First-principles data

LDA gives the RhPt2Ga2(11-20) surface in P-3m1, no. 164 (8.2 Å slab) (remark: doubtful: it includes the strain energy of another functional's geometry) a surface energy γ of 1.85 J m⁻².
GGA-PBEsol predicts that the CsAg3Se2(100) surface in C2/m, no. 12 (7.6 Å slab) has a surface energy γ of 0.42 J m⁻².